First-principles data

coherent epitaxial Ta layer on clean c-TaN(100), 1 monolayer; r²SCAN+rVV10 (remark: depends on the slab's thickness, as the crystal is unstable; includes a change of the substrate itself; a soft, vacancy-free slab, unlike the real crystal); net Bader charge per atom of the first layer: 0.30 e